Calculated properties

crystal; symmetry; case; theory; result
Al2CS; P-4m2, #115; (001) surface plane; DFT (r2SCAN); ionisation energy 6.67 eV
lithium copper gallium selenide Li4CuGaSe4; P21/m, #11; (001) surface plane; DFT (r2SCAN); γ_surf 0.29 J m⁻²
ordered Na0.5Li0.5Ga2; Immm, #71; -; r2SCAN+rVV10; "density 4.66 g cm⁻³; energy above the lowest-energy combination of other phases 56 meV atom⁻¹; cohesive energy 2.68 eV per atom; DOS at EF 0.32 per eV per atom"
V3Cr2Sc3Co4O16; P2, #3; (101) surface plane; DFT (r2SCAN); γ_surf 1.63 J m⁻²
BaO3; P-421m; -; DFT (r2SCAN); net magnetic moment μ 0.00 μB per atom
fergusonite NbYO4; -; (010) surface plane; DFT (r2SCAN); ionisation energy 7.76 eV
intermetallic Ba2Pt; Pnma, #62; -; r2SCAN+rVV10; net magnetic moment μ 0.00 μB per atom
CdOHF; P63mc, #186; -; r2SCAN+rVV10; heat of formation -1.67 eV per atom